DFT results

| Formula | Space group | Functional | Remark | Mixing energy relative to La₅ZnPb₃ and La₅AgPb₃ in the P63/mcm structure [meV/atom] |
|---|---|---|---|---|
| Pb₆AgZnLa₁₀ | P-31m | r²SCAN+SOC | doubtful: the cell and its end members may not have kept one structure | 2.169 |